First-principles data

gaseous CoCp(SMe2), name: (cyclopentadienyl)(dimethyl sulfide)cobalt by binary-encounter-Bethe (BEB) theory on G0W0 levels//ωB97X-D3(BJ) (remark: not checked against measurements) → total EI cross section (8 eV) 0.522 Å², total EI cross section (10 eV) 1.65 Å², total EI cross section (12 eV) 2.96 Å², total EI cross section (15 eV) 5.80 Å², total EI cross section (20 eV) 11.3 Å², total EI cross section (30 eV) 19.5 Å²
gaseous PdCpH, name: (cyclopentadienyl)hydridopalladium by binary-encounter-Bethe (BEB) theory on G0W0 levels//ωB97X-D3(BJ) (remark: not checked against measurements) → total EI cross section (8 eV) 0.0804 Å², total EI cross section (10 eV) 0.793 Å², total EI cross section (12 eV) 2.02 Å², total EI cross section (15 eV) 4.41 Å², total EI cross section (20 eV) 8.50 Å², total EI cross section (30 eV) 14.2 Å²
gaseous ZrCl2(OH), name: dichloro(hydroxo)zirconium by binary-encounter-Bethe (BEB) theory on G0W0 levels//ωB97X-D3(BJ) (remark: not checked against measurements) → total EI cross section (8 eV) 0.0498 Å², total EI cross section (10 eV) 0.318 Å², total EI cross section (12 eV) 0.590 Å², total EI cross section (15 eV) 2.61 Å², total EI cross section (20 eV) 5.88 Å², total EI cross section (30 eV) 9.95 Å²
gaseous Mo(EtCp)(NO), name: (ethylcyclopentadienyl)(nitrosyl)molybdenum by binary-encounter-Bethe (BEB) theory on G0W0 levels//ωB97X-D3(BJ) (remark: not checked against measurements; a ground state's spin is unsure) → total EI cross section (8 eV) 0.362 Å², total EI cross section (10 eV) 1.68 Å², total EI cross section (12 eV) 3.31 Å², total EI cross section (15 eV) 6.33 Å², total EI cross section (20 eV) 12.1 Å², total EI cross section (30 eV) 20.3 Å²
gaseous HfClBr2, name: dibromochlorohafnium by binary-encounter-Bethe (BEB) theory on G0W0 levels//ωB97X-D3(BJ) (remark: not checked against measurements) → total EI cross section (8 eV) 0.00951 Å², total EI cross section (10 eV) 0.271 Å², total EI cross section (12 eV) 0.770 Å², total EI cross section (15 eV) 3.59 Å², total EI cross section (20 eV) 7.85 Å², total EI cross section (30 eV) 12.8 Å²
gaseous B(vinyl)2, name: divinylboron by binary-encounter-Bethe (BEB) theory on G0W0 levels//ωB97X-D3(BJ) (remark: not checked against measurements) → total EI cross section (8 eV) 0.318 Å², total EI cross section (10 eV) 0.719 Å², total EI cross section (12 eV) 1.39 Å², total EI cross section (15 eV) 2.83 Å², total EI cross section (20 eV) 5.63 Å², total EI cross section (30 eV) 9.65 Å²
gaseous MnCp(C2H4)(CO)2, name: dicarbonyl(cyclopentadienyl)(ethylene)manganese by binary-encounter-Bethe (BEB) theory on G0W0 levels//ωB97X-D3(BJ) (remark: not checked against measurements) → total EI cross section (8 eV) 0.0917 Å², total EI cross section (10 eV) 0.779 Å², total EI cross section (12 eV) 1.95 Å², total EI cross section (15 eV) 4.21 Å², total EI cross section (20 eV) 9.70 Å², total EI cross section (30 eV) 18.3 Å²
gaseous Mn(OAc), name: (acetato)manganese by binary-encounter-Bethe (BEB) theory on G0W0 levels//ωB97X-D3(BJ) (remark: not checked against measurements) → total EI cross section (8 eV) 0.110 Å², total EI cross section (10 eV) 0.474 Å², total EI cross section (12 eV) 0.917 Å², total EI cross section (15 eV) 1.96 Å², total EI cross section (20 eV) 4.22 Å², total EI cross section (30 eV) 7.58 Å²
gaseous Ti(NMe2)(OH), name: (dimethylamido)(hydroxo)titanium by binary-encounter-Bethe (BEB) theory on G0W0 levels//ωB97X-D3(BJ) (remark: not checked against measurements) → total EI cross section (8 eV) 0.282 Å², total EI cross section (10 eV) 0.959 Å², total EI cross section (12 eV) 1.81 Å², total EI cross section (15 eV) 3.46 Å², total EI cross section (20 eV) 6.67 Å², total EI cross section (30 eV) 11.1 Å²